Computed values

r²SCAN+rVV10 gives an isolated slab with 5 metal-atom layers built from bulk ferroelectric Pca21 Hf0.5Zr0.5O2 in the (111) orientation (P_s along c, interleaved Hf and Zr atomic layers, double-sided HF adsorption, 4 per side per 45 Å² cell) (remark: not checked against measurements) an interlayer relaxation between cation layers 1 and 2 relative to the bulk (numbered from the positive polar surface) of 0.5 %, an interlayer relaxation between cation layers 2 and 3 relative to the bulk (numbered from the positive polar surface) of 0.7 %, an interlayer relaxation between cation layers 3 and 4 relative to the bulk (numbered from the positive polar surface) of 0.6 % and an interlayer relaxation between cation layers 4 and 5 relative to the bulk (numbered from the positive polar surface) of 0.2 %.

PBEsol at r²SCAN's lattice gives C on Al's site next to Mg on Al's site in alpha-Al2O3 [R-3c] (charge 0, C1 symmetry, local vibrational mode: the 3rd highest of 3, mostly of atoms other than the defect's C) (remark: its lab check passed, but had no case like this) a harmonic frequency of 1037 1/cm.